Calculated properties

DD-PBE0 on HSE06 geometries predicts that Zn on Al's site next to a vacancy of N in wurtzite AlN (P63mc) (charge -1, spin 1/2, about Cs symmetry, nucleus: Al with 4 N at 1.87 to 1.89 Å, 3.05 Å from the atom with the most spin) (remark: the isotropic part lacks core polarization) has an a_iso(²⁷Al) of 16.3 MHz and an axial part b of the aluminum-27 hyperfine interaction (A∥ = A_iso + 2b) of 1.33 MHz.
HSE06 on r²SCAN geometries gives an H atom (of a hydroxyl; nearest O at 0.970 and 2.15 Å; its O has In at 2.21 Å (which has 6 O), In at 2.27 Å (5 O)) at interstitial H (charge -1; as a hydroxyl; nearest metals Zn at 2.3 Å, In at 2.5 Å, In at 2.7 Å, In at 2.8 Å and In at 2.9 Å) in amorphous In-Zn oxide (In:Zn = 2:1) (remark: such values missed their lab check, which had only other elements; a learned potential made the glass; it may ionize in a larger cell; metals trap two of the electrons, and in HSE06 such forms are almost never as stable as charge +1) a nuclear quadrupole coupling constant C_Q of ²H of 0.281 MHz and an electric-field-gradient (EFG) asymmetry η of 0.05.
r²SCAN on r²SCAN+rVV10 geometries predicts that an N atom (in FN; bonded to F, and to O of the surface) of reacted NF3 (split into FN (on O) and 2 × F (on Zn)) on bare w-ZnO(10-10) (coverage = 0.75/nm2) (remark: other products may be lower; less sure, as electrons probably drifted into a level that the hole pulls down) has a Bader charge of N with the core hole (hole charge included) of 0.29 e and a Bader electron gain ΔN of the adsorbate in response to core ionization (overestimates the transferred charge) of 1.37.
ωB97M-V/SMD//B3LYP-D4 gives the aqueous cleavage of the Si-N bond of Si(NH2)3-N(SiH3)2 (a cluster model of silicon nitride) by HF2⁻ with NH4⁺ (3 further explicit waters, etchant at 1 mol/L, its parts already together, associative path) (remark: this method missed its lab check) an electronic energy of TS2 (H transfer) relative to the separated reactants of -73.8 kJ/mol.
HSE06-D3(BJ)//r²SCAN+rVV10 predicts that the reaction O-H* + O-Ga(NMe2)2* → (O)2Ga(NMe2)* + HNMe2 (later ligand exchange; following O-H* + Ga(NMe2)3 → O-Ga(NMe2)2* + HNMe2; the grafted Ga is bonded to one O and one OH of the surface) on amorphous SiO2 with 4.1 OH per nm² (1.45 nm² cell) (remark: r2SCAN+rVV10 missed its lab check on barriers; one patch of a glass that a learned potential made; the path ends above the lowest product, and the step's own rise may be far lower; the starting surface has a lower form) has an overall energy barrier including desorption (largest rise from any state to a subsequent one) of 2.41 eV.
r2SCAN gives a Ga atom (bonded to 4 O at 1.81 to 1.86 Å) (the lower in coupling of 2 such) in amorphous gallium zinc oxide with an atomic Ga:Zn ratio of 5:1 (undefected host, quenched structure no. 4) (remark: such values missed their lab check; a learned potential made the glass) a ⁷¹Ga quadrupolar coupling constant C_Q of -21.3 MHz and an electric-field-gradient (EFG) asymmetry η of 0.28.
r²SCAN+rVV10 gives a polar orthorhombic ZrO2(111) thin film (space group Pca2_1) with silver (111) top and bottom electrodes shorted together (6 cation layers, face-centered cubic Ag strained to fit the film, sharp single-domain model, P zero in cubic fluorite, layers numbered in the direction of the polarization) (remark: not checked against measurements; the electrode is strained by up to 6.2%) an average cation charge from Bader analysis in cation layer 1 of 2.64 e, an average cation charge from Bader analysis in cation layer 2 of 2.69 e, an average cation charge from Bader analysis in cation layer 3 of 2.68 e, an average cation charge from Bader analysis in cation layer 4 of 2.68 e, an average cation charge from Bader analysis in cation layer 5 of 2.68 e and an average cation charge from Bader analysis in cation layer 6 of 2.60 e.
PBEsol on HSE06 geometries gives substitutional niobium on the zirconium site next to fluorine at an interstitial site (Nb_Zr–F_i) in monoclinic zirconium dioxide (P21/c, No. 14) (charge +1, spin 1/2, about C1 symmetry, nucleus: Zr with 7 O at 2.07 to 2.29 Å and 1 F at 2.25 Å, 2.22 Å from the atom with the most spin) (remark: a lower, rearranged state exists) an e²qQ/h (⁹¹Zr) of 24.1 MHz and a local spin population from Voronoi analysis of -0.001 electrons.
r²SCAN+rVV10 gives tetragonal P4mm PbTiO3 (001) grown on a SrO-terminated SrRuO3(001) bottom electrode and capped with an Au(001) top electrode, in short circuit (17 cation planes thick, ending in TiO2, cubic perovskite SrRuO3 and fcc Au strained to fit the film, abrupt single-domain model, polarized away from the top interface, reached by spontaneous reversal from the opposite polarity, planes counted from the interface that the polarization points away from) (remark: not checked against measurements; the top electrode is strained by up to 5.7%) an average cation charge from Bader analysis in cation layer 1 of 2.26 e, an average cation charge from Bader analysis in cation layer 2 of 1.44 e, an average cation charge from Bader analysis in cation layer 3 of 2.32 e, an average cation charge from Bader analysis in cation layer 4 of 1.43 e, an average cation charge from Bader analysis in cation layer 5 of 2.32 e and an average cation charge from Bader analysis in cation layer 6 of 1.44 e.
r²SCAN on HSE06 geometries predicts that substitutional scandium on the silicon site next to a carbon interstitial (Sc_Si–C_i) in 4H-silicon carbide (4H polytype, charge -2, spin 1/2, on the quasi-cubic site of Si, about Cs symmetry, nucleus: Sc with 5 C at 2.09 to 2.17 Å, part of the defect, 2.09 Å from the atom with the most spin) has a local spin population from Voronoi analysis of 0.124 electrons.
optB88-vdW on rev-vdW-DF2 geometries gives an ordered monolayer of the amine C6H7N (R-NH2 → RNH2*, R = phenyl) on bare (110)-oriented copper surface (grafting density 3.72 molecules/nm², 1 per simulation cell) (remark: not checked against measurements; a thicker slab binds a little more weakly) a reaction energy per molecule relative to the uncoated surface and gas-phase molecules (negative = favorable) of -1.19 eV.
r²SCAN + harmonic transition-state theory gives S migration by the interstitial mechanism in Ni2Si (Pnma) (in the fastest direction, along [010]) (remark: not checked against measurements; the small cell strains the interstitial, raising its energy; the small cell strains the saddle, raising its energy; an unconverged hop may be higher; most of the impurity would be trapped at vacancies, so a measured diffusivity would be lower) a base-10 logarithm of the diffusivity D (m²/s) at 100 °C of -9.0, a base-10 logarithm of the diffusivity D (m²/s) at 400 °C of -8.1, a base-10 logarithm of the diffusivity D (m²/s) at 800 °C of -7.7, an activation energy for diffusion from the Arrhenius slope at 400 °C of 0.14 eV and a log₁₀[D₀/(m² s⁻¹)] at 400 °C of -7.0.